{"compound": "tetragonal AgGaS2", "method": "HSE06", "lattice parameter along the a axis [Å]": 5.765, "unit cell dimension c [Å]": 10.45, "mass density [g/cm^3]": 4.623, "nearest-neighbor distance averaged over all atoms [Å]": 2.358, "d_min(S–first shell) [Å]": 2.289, "largest S–ligand distance in the first coordination shell [Å]": 2.568, "experimental value": "a = 5.755 Å, density 4.72 g/cm³ (chalcopyrite, X-ray)"}